Calculated properties

With r2SCAN+D3(BJ), we obtain for Al2In3AsSb4 (No. 44) an average volume per atom of 30.9 Å3/atom.
With rev-vdW-DF2, we obtain for Pt5SSe8Te (No. 156) ((0001) in-plane biaxial strain of -1%) a theoretical E_gap of 0.00 eV.
Calculations on WNi2Zn3 (P4/mmm) with DFT (PBEsol) yield a bulk modulus B0 of 186 GPa.
With DFT (r2SCAN), we obtain for Cd4PbSe5 (No. 44) a directionally averaged hole effective mass (harmonic mean) of 2.279 m_0.